O-covered Mo(110) (0.50 ML, threefold sites, 2×1), O atom (bonded to C, and to Mo of the surface) of intact adsorbed CoCp(CO)2, coverage 0.89 per nm² by r2SCAN ΔSCF on r2SCAN+rVV10 geometries (remark: not checked against measurements) → core-level O 1s binding-energy shift (relative to O bonded to C in gaseous CoCp(CO)2, after adding the adsorbate-free surface's work function) -2.62 eV, initial-state part of the O 1s shift (relative to O bonded to C in gaseous CoCp(CO)2, after adding the adsorbate-free surface's work function) 0.59 eV, final-state (screening) part of the O 1s shift (relative to O bonded to C in gaseous CoCp(CO)2, after adding the adsorbate-free surface's work function) -3.21 eV
one Ir atom on free-standing monolayer 1H-WSe2 with a vacancy of one W and all its six Se neighbours, where it lands, in a periodic sheet of 74 atoms by r2SCAN+rVV10 → highest filled level relative to the vacuum (on the atom's side) -5.29 eV, lowest empty level relative to the vacuum (on the atom's side) -5.00 eV
formation of [Cu(NH3)(H2O)2]⁺ from [Cu(H2O)4]⁺ and NH3 in water with loss of 2 H2O by ωB97M-V/C-PCM//B3LYP-D4 with no outer waters (remark: the same calculation in ωB97M-V/SMD missed its lab check) → log10 of the binding constant at 25 °C 7.8
trinickel boride (Pnma, no. 62), r2SCAN structure, axes c < a < b by PBEsol + Boltzmann transport with a constant mean free path (remark: the same calculation in r2SCAN missed its lab check) → apparent carrier density from the size of the mean Hall coefficient at 295 K 8.67 ×10²² cm⁻³, Hall mobility at 295 K per nm of mean free path 0.683 cm²/(V s)